Calculated properties

According to DFT-HSE06, Pb2AgCsCl6 (P1) has a theoretical energy gap of 3.71 eV.
At the DFT-r2SCAN level, ZnCu2Ti2 (Cmmm) shows a Cu quadrupolar coupling constant CQ (absolute value) of 14.8 MHz, a Cu NQR frequency ν_NQR (highest line) of 8.30 MHz, a zz component of the Zn electric-field-gradient tensor in its principal axis system of 4.59 ×10²¹ V/m², a quadrupole asymmetry parameter for zinc of 0.48, a Zn quadrupolar coupling constant CQ (absolute value) of 13.5 MHz and a Zn NQR frequency ν_NQR (highest line) of 3.90 MHz.
According to DFT-r2SCAN, Ag2S (Cmcm) has an inverse volume compressibility of 25.2 GPa.
At the r2SCAN+rVV10 level, CdAgCsCl4 (P21/m) shows a cesium 5p occupation number per atom of 6.0, a VBM-referenced center of mass of the occupied Cs 5p partial DOS of -7.01 eV, a silver 4d occupation number per atom of 9.9, a VBM-referenced center of mass of the occupied Ag 4d partial DOS of -1.76 eV, a cadmium 4d occupation number per atom of 10 and a VBM-referenced center of mass of the occupied Cd 4d partial DOS of -7.65 eV.